DFT results

Mg2IrAu in P4/mmm, tetragonal
functional: r2SCAN
real part of the dielectric function at 633 nm: -18
imaginary part of the dielectric constant at a wavelength of 633 nm: 21